First-principles data

crystal	space group	method	electrons per atom (filled shells, O 2p)	band centre from the valence band top (filled shells, O 2p) [eV]
Ti2GeO6	P42/mnm	r2SCAN	4.9	-2.99